With MS-B86bl, we obtain for AlGaN2 (Pmn21) a V/N of 11.0 A^3/atom.